## Sr2ZrHfO6 (Pmm2)
SevenNet-l3i5 (machine-learned potential) results
volume per atom: 14.6 Å³ per atom

## InGaAl2P4 (R3m), under uniaxial strain of +1.5% in the [0001] direction, other dimensions fixed
PET-OMat-S+D3(BJ) (machine-learned potential) results
E(ε) − E(0): 2.286 meV atom⁻¹
uniaxial tensile stress (negative in compression): 2.303 GPa

## SrPbTi2O6 (P4/mmm), ε_[001] = -1%, uniaxial
WC results
remark: doubtful
orientationally averaged effective hole mass (harmonic average): 1.465 m_0

## Fe2PtPd9 (P4/mmm)
RPBE results
net magnetization: 0.78 μB/atom

## MnCoP (P-62m)
MACE-MPA-0 (machine-learned potential) results
elastic constant C44: 113.2 GPa

## Y2RuMnO6 (Fm-3m)
CHGNet 0.3.0 (machine-learned potential) results
frequency of the lowest Γ-point optical mode (negative values denote imaginary frequencies): -367.9 cm-1

## TaNbO5 (Pmc21)
HSE06@PBE results
calculated band gap: 3.79 eV

## In4AsSb3 (P-4m2)
PBE results
calculated band gap: 0.00 eV

## 2H delafossite AgCoO2, +2.25% equibiaxial strain in (0001)
PBEsol results
frequency of the lowest Γ-point optical mode (negative values denote imaginary frequencies): 43.42 cm-1

## Ag2MgGeS4 (Ama2)
MACE-MPA-0+D3(BJ) (machine-learned potential) results
bulk modulus B_0: 59 GPa

## ZnIn2Se4 (Ama2)
r²SCAN0 results
remark: doubtful: it includes the strain energy of another functional's geometry
relative energy vs. I-4 ordering: 12.82 meV atom⁻¹

## ZrS2 (Fm-3m)
PBE+D2 results
remark: doubtful: it includes the strain energy of another functional's geometry
formation enthalpy: -1.25 eV/atom
expt.: ZrS2 (hexagonal, P-3m1): formation enthalpy -577.4 kJ/mol (298 K)